Task: estimate the DFT-PBEsol result for magnesium at the gallium position (MgGa) in GaIn₂Sb₃ (space group P3m1, trigonal) (1 in 4).
Answer: density of states within about 0.4 eV of the Fermi level 0.169 states/eV per atom

Task: estimate the DFT (LDA) result for the (001) facet of germanium-I (4.3 Å film, hydrogen-capped).
Answer: ionization potential 5.60 eV

Task: estimate the DFT-r2SCAN result for a neutral carbon antisite on the nitrogen site (CN) (site 2 of 3) in CN₅Zr₆ (space group P2/m, monoclinic) (24-atom cell, from the pure elements) (remark: doubtful: it includes the strain energy of another functional's geometry).
Answer: formation energy 1.62 eV

Q: What does rev-vdW-DF2 give for As substituting for Se (next to 3 Sb) in GeSb2Se4 (space group R3m) (1 in 16)?
A: The lattice constant a is 3.999 Å, the lattice constant c is 38.81 Å, the mean distance from the doped site to its 3 nearest neighbours is 2.758 Å and the change in volume per atom is -1.422 %.

Q: What does MACE-MPA-0 (machine-learned potential) give for the (110) surface of zinc-blende AlP (space group F-43m) (11.6 Å film)?
A: The surface energy is 0.85 J/m2.

Q: What does DFT-PBE give for As₂Nb₃P₂Ta (space group Cm, monoclinic) (remark: doubtful: it includes the strain energy of another functional's geometry)?
A: The formation energy is -0.81 eV/atom.

Task: estimate the DFT-r2SCAN result for CCoMnTe (space group Pmn2₁, orthorhombic).
Answer: magnetic moment 0.63 μB/atom

Q: What does rSCAN give for Zr4Nb2CN5 (space group P3m1) (far pair)?
A: The density of states within about 0.4 eV of the Fermi level is 0.304 states/eV per atom.

Q: What does rev-vdW-DF2 give for MoReSe₄ (space group Cm, monoclinic)?
A: The density of states within about 0.2 eV of the Fermi level is 0.407 states/eV per atom.

Task: estimate the DFT-PBE result for CCo₂Ir₂ (space group P4/mmm, tetragonal).
Answer: formation energy 0.37 eV/atom

Task: estimate the DFT-r2SCAN result for neutral interstitial lithium (Liᵢ) in monoclinic GaInO₃ (space group C2/m, monoclinic) (30-atom cell, from the pure elements).
Answer: formation energy -0.41 eV

Task: estimate the DFT-PBE result for fluorine at the oxygen position (FO) (next to 3 Ru) in IrO₈Ru₃ (space group R-3, rhombohedral) (1 in 16).
Answer: density of states within about 0.4 eV of the Fermi level 0.535 states/eV per atom

Task: estimate the DFT-PBEsol result for ScAlO₃ (scandium aluminate) (space group R32, rhombohedral).
Answer: calculated band gap 4.36 eV

Q: What does DFT-r2SCAN give for Nb2WMo2 (space group C2/m)?
A: The calculated band gap is 0.00 eV.

Q: What does DFT-r2SCAN give for InN₄Sc₃ (space group Pmmm, orthorhombic)?
A: The calculated band gap is 0.95 eV.

Q: What does rev-vdW-DF2 give for a 2D slab of HfS₃SeZr (space group Pm, monoclinic) (1 layer) (remark: doubtful)?
A: The ionization potential is 6.33 eV.

Task: estimate the DFT-r2SCAN result for the (010) facet of As₂GaIn₂Sb (space group Imm2, orthorhombic) (12.9 Å film).
Answer: mean distance to the nearest neighbour 2.557 Å, distance between the film's outermost nuclei 11.09 Å and shortest distance between two atoms 2.466 Å

Task: estimate the PET-OMAD-S (machine-learned potential) result for C₅Hf₆N (space group C2/m, monoclinic).
Answer: bulk modulus 236 GPa

Task: estimate the DFT-PBEsol result for a neutral missing nitrogen atom (VN) (site 2 of 2) in delta3-molybdenum mononitride (32-atom cell).
Answer: density of states within about 0.4 eV of the Fermi level 0.430 states/eV per atom

Task: estimate the MACE-MPA-0 (machine-learned potential) result for NbO₈TaY₂ (space group Immm, orthorhombic).
Answer: volume 13.7 Å³/atom

Q: What does DFT-PBE give for boron at the carbon position (BC) (site 4 of 5) in C₅Si₄Sn (space group R3m, rhombohedral) (1 in 15)?
A: The calculated widest gap near the Fermi level is 1.097 eV and the calculated gap between filled and empty levels is 0.000 eV.

Q: What does DFT-PBEsol give for CGeSiSn (space group P3m1, trigonal)?
A: The density of states within about 0.2 eV of the Fermi level is 0.073 states/eV per atom.

Task: estimate the DFT-r2SCAN result for neutral interstitial hydrogen (Hᵢ) in TiSi (titanium monosilicide) (space group Cmmm, orthorhombic) (32-atom cell, Ti-rich).
Answer: formation energy 0.69 eV

Q: What does DFT (LDA) give for a neutral missing cadmium atom (VCd) in AsCdPSn (space group R3m, rhombohedral) (28-atom cell, from the pure elements) (remark: doubtful: it includes the strain energy of another functional's geometry)?
A: The formation energy is 1.58 eV.